Q: What does r2SCAN give for MgIr7 (space group Fm-3m)?
A: The mean Bader atomic volume of magnesium is 4.5 Å^3 and the mean Bader atomic volume of iridium is 15.6 Å^3.

Task: estimate the r2SCAN result for Ti6Ge2Sb (space group P-62m).
Answer: mean Bader atomic volume of titanium 12.8 Å^3, mean Bader atomic volume of germanium 24.9 Å^3 and mean Bader atomic volume of antimony 28.2 Å^3

Q: What does r2SCAN+rVV10 give for Ra₃TiS₅ (space group I4/mcm)?
A: The mean Bader atomic volume of radium is 30.3 Å^3, the mean Bader atomic volume of titanium is 9.9 Å^3 and the mean Bader atomic volume of sulfur is 32.5 Å^3.

Task: estimate the r2SCAN+U result for Li₂Ni₃TeO₈ (space group C2/m).
Answer: mean Bader atomic volume of lithium 3.2 Å^3, mean Bader atomic volume of nickel 8.1 Å^3, mean Bader atomic volume of tellurium 8.5 Å^3 and mean Bader atomic volume of oxygen 13.2 Å^3

Q: What does r2SCAN give for MgNb₅Ru₆ (space group Immm)?
A: The mean Bader atomic volume of magnesium is 4.9 Å^3, the mean Bader atomic volume of niobium is 13.2 Å^3 and the mean Bader atomic volume of ruthenium is 19.2 Å^3.

Q: What does r2SCAN give for Nb14RuPt (space group Cmmm)?
A: The mean Bader atomic volume of niobium is 16.9 Å^3, the mean Bader atomic volume of ruthenium is 20.0 Å^3 and the mean Bader atomic volume of platinum is 22.4 Å^3.

Q: What does r2SCAN give for MnInAlS₄ (space group Imma)?
A: The mean Bader atomic volume of manganese is 11.2 Å^3, the mean Bader atomic volume of indium is 14.6 Å^3, the mean Bader atomic volume of aluminum is 5.8 Å^3 and the mean Bader atomic volume of sulfur is 27.7 Å^3.

Q: What does r2SCAN give for CsHPO₃F (space group P-1)?
A: The mean Bader atomic volume of cesium is 36.0 Å^3, the mean Bader atomic volume of hydrogen is 1.2 Å^3, the mean Bader atomic volume of phosphorus is 3.0 Å^3, the mean Bader atomic volume of oxygen is 18.8 Å^3 and the mean Bader atomic volume of fluorine is 17.4 Å^3.

Q: What does r2SCAN give for PdCu3Ga8 (space group Pm-3m)?
A: The mean Bader atomic volume of palladium is 20.1 Å^3, the mean Bader atomic volume of copper is 14.9 Å^3 and the mean Bader atomic volume of gallium is 16.2 Å^3.

Q: What does r2SCAN give for Mn₂Pd₃Sb (space group P-3m1)?
A: The mean Bader atomic volume of manganese is 11.7 Å^3, the mean Bader atomic volume of palladium is 18.1 Å^3 and the mean Bader atomic volume of antimony is 19.0 Å^3.

Q: What does r2SCAN give for FrOsF₆ (space group R-3m)?
A: The mean Bader atomic volume of francium is 40.4 Å^3, the mean Bader atomic volume of osmium is 10.5 Å^3 and the mean Bader atomic volume of fluorine is 17.2 Å^3.

Task: estimate the r2SCAN result for Er2Mn3Si5 (space group P4/mnc).
Answer: mean Bader atomic volume of erbium 14.8 Å^3, mean Bader atomic volume of manganese 12.2 Å^3 and mean Bader atomic volume of silicon 17.1 Å^3

Task: estimate the r2SCAN result for CrNi₁₂Sb₃ (space group P4/mmm).
Answer: mean Bader atomic volume of chromium 10.0 Å^3, mean Bader atomic volume of nickel 11.4 Å^3 and mean Bader atomic volume of antimony 16.1 Å^3

Q: What does r2SCAN+rVV10 give for Ba₂MnPd₃Sb₄ (space group P-4m2)?
A: The mean Bader atomic volume of barium is 26.0 Å^3, the mean Bader atomic volume of manganese is 16.0 Å^3, the mean Bader atomic volume of palladium is 22.4 Å^3 and the mean Bader atomic volume of antimony is 27.5 Å^3.

Q: What does r2SCAN+rVV10 give for C18H26N2O14S2 (space group P-1)?
A: The mean Bader atomic volume of carbon is 9.0 Å^3, the mean Bader atomic volume of hydrogen is 4.1 Å^3, the mean Bader atomic volume of oxygen is 17.4 Å^3, the mean Bader atomic volume of nitrogen is 10.5 Å^3 and the mean Bader atomic volume of sulfur is 5.2 Å^3.

Task: estimate the r2SCAN result for MnAg₅Au₆ (space group Immm).
Answer: mean Bader atomic volume of manganese 11.4 Å^3, mean Bader atomic volume of silver 15.9 Å^3 and mean Bader atomic volume of gold 19.3 Å^3

Task: estimate the r2SCAN+rVV10 result for Ba₂Mg₂Bi₂Sb (space group C2/m).
Answer: mean Bader atomic volume of barium 31.4 Å^3, mean Bader atomic volume of magnesium 8.2 Å^3, mean Bader atomic volume of bismuth 57.7 Å^3 and mean Bader atomic volume of antimony 53.1 Å^3

Task: estimate the r2SCAN result for Rb₂IrCl₂F₄ (space group C2/m).
Answer: mean Bader atomic volume of rubidium 26.3 Å^3, mean Bader atomic volume of iridium 12.8 Å^3, mean Bader atomic volume of chlorine 29.6 Å^3 and mean Bader atomic volume of fluorine 16.0 Å^3

Q: What does r2SCAN+rVV10 give for C₇H₈N₂O₈ (space group P-1)?
A: The mean Bader atomic volume of carbon is 6.4 Å^3, the mean Bader atomic volume of hydrogen is 2.0 Å^3, the mean Bader atomic volume of oxygen is 16.6 Å^3 and the mean Bader atomic volume of nitrogen is 13.9 Å^3.

Q: What does r2SCAN give for NiFeTe₃ (space group P-6c2)?
A: The mean Bader atomic volume of nickel is 12.0 Å^3, the mean Bader atomic volume of iron is 12.4 Å^3 and the mean Bader atomic volume of tellurium is 28.7 Å^3.

Task: estimate the r2SCAN result for Y₂Pd₃Au₃ (space group R32).
Answer: mean Bader atomic volume of yttrium 13.7 Å^3, mean Bader atomic volume of palladium 19.6 Å^3 and mean Bader atomic volume of gold 22.1 Å^3

Q: What does r2SCAN give for Co₅Si₃ (space group P6₃/mcm)?
A: The mean Bader atomic volume of cobalt is 11.1 Å^3 and the mean Bader atomic volume of silicon is 10.6 Å^3.

Q: What does r2SCAN give for Pd₄AuBi (space group C2/m)?
A: The mean Bader atomic volume of palladium is 16.2 Å^3, the mean Bader atomic volume of gold is 18.3 Å^3 and the mean Bader atomic volume of bismuth is 18.4 Å^3.

Task: estimate the r2SCAN+U result for Tl₂PbUBr₈ (space group P-1).
Answer: mean Bader atomic volume of thallium 34.0 Å^3, mean Bader atomic volume of lead 26.2 Å^3, mean Bader atomic volume of uranium 20.3 Å^3 and mean Bader atomic volume of bromine 41.2 Å^3